Q: What does LAK on r²SCAN geometries give for an In atom (bonded to 6 O at 2.11 to 2.32 Å) in non-crystalline In–Ga–Zn oxide with [In]:[Ga]:[Zn] = 3:1:2 (quenched, defect-free, sample ID 5) (remark: such values missed their lab check, which had only other elements; a learned potential made the glass)?
A: The ¹¹⁵In NQCC (C_Q) is 123 MHz.

Task: estimate the HSE06 on r²SCAN geometries result for an In atom (bonded to 6 O at 2.10 to 2.31 Å) in non-crystalline In–Ga–Zn oxide with [In]:[Ga]:[Zn] = 2:2:1 (quenched, defect-free, sample ID 4) (remark: such values missed their lab check, which had only other elements; a learned potential made the glass).
Answer: ¹¹⁵In NQCC (C_Q) 154 MHz

Task: estimate the DFT (r2SCAN) result for an In atom (bonded to 5 O at 2.05 to 2.22 Å) in a-InGaZnO4 (low density, 5.24 g/cc) (quenched, defect-free, sample ID 1) (remark: such values missed their lab check, which had only other elements; a learned potential made the glass).
Answer: ¹¹⁵In NQCC (C_Q) -170 MHz and quadrupolar asymmetry parameter η_Q 0.53

Task: estimate the LAK on r²SCAN geometries result for an In atom (bonded to 5 O at 2.08 to 2.20 Å) in amorphous indium gallium oxide with an atomic In:Ga ratio of 3:1 (quenched, defect-free, sample ID 3) (remark: such values missed their lab check, which had only other elements; a learned potential made the glass).
Answer: ¹¹⁵In NQCC (C_Q) -181 MHz

Task: estimate the DFT (r2SCAN) result for an In atom (bonded to 5 O; 3.49 Å from the defect) at interstitial H (charge -1; as a hydroxyl; nearest metals Zn at 2.5 Å, In at 2.5 Å, In at 2.5 Å, In at 2.7 Å and Zn at 2.9 Å) in amorphous In-Ga-Zn oxide (In:Ga:Zn = 4:2:3) (remark: such values missed their lab check, which had only other elements; a learned potential made the glass; it may ionize in a larger cell; metals trap two of the electrons, and in HSE06 such forms are almost never as stable as charge +1).
Answer: ¹¹⁵In NQCC (C_Q) -240 MHz and quadrupolar asymmetry parameter η_Q 0.60

Task: estimate the LAK on r²SCAN geometries result for an In atom (bonded to 6 O; to 5 O without the defect; 3.92 Å from the defect) at an O vacancy (charge +2; the missing O was bonded to 2 In and 1 Ga; nearest metals In at 2.1 Å, In at 2.2 Å, Ga at 2.2 Å, In at 3.2 Å and In at 3.9 Å) in amorphous In-Ga-Zn oxide (In:Ga:Zn = 4:1:1) (remark: such values missed their lab check, which had only other elements; a learned potential made the glass).
Answer: ¹¹⁵In NQCC (C_Q) 298 MHz

Q: What does LAK on r²SCAN geometries give for an In atom (bonded to 6 O; 3.17 Å from the defect) at interstitial H (charge -1; as H on metal; nearest metals In at 1.8 Å, In at 1.8 Å, In at 3.2 Å, In at 3.3 Å and In at 3.5 Å) in non-crystalline In–Ga–Zn oxide with [In]:[Ga]:[Zn] = 10:1:1 (remark: such values missed their lab check, which had only other elements; a learned potential made the glass; usually not the lowest form at this charge; includes a lasting rearrangement of the glass; the sign means little, as η is near 1)?
A: The ¹¹⁵In NQCC (C_Q) is -112 MHz.

Q: What does DFT (r2SCAN) give for an In atom (neighbours O at 2.06, 2.15, 2.17, 2.37 and 2.44 Å; H at 1.81 Å; nearest metal Zn at 3.13 Å; 1.81 Å from the defect) at an O vacancy holding two H (charge 0; as two H on metals; the missing O was bonded to 4 In; nearest metals In at 2.1 Å, In at 2.2 Å, In at 2.7 Å, In at 3.0 Å and In at 3.5 Å) in amorphous In-Zn oxide (In:Zn = 2:1) (remark: such values missed their lab check, which had only other elements; a learned potential made the glass; the structure isn't a minimum in HSE06)?
A: The ¹¹⁵In NQCC (C_Q) is 378 MHz and the quadrupolar asymmetry parameter η_Q is 0.81.